crystal & symmetry & system & theory & remark & E_m under [100] uniaxial stress at +1% strain (most favourable orientation) [eV] \\
\hline
rhombohedral LaAlO3 & R-3c & migration of the Br interstitial, path: the lowest for long-range travel, charge +1 & r²SCAN & rough, as the host's stress is far from linear; a rival form or path lies close; an unconfirmed saddle; depends on the cell's size; it may have changed its form; not checked against measurements & 1.738 \\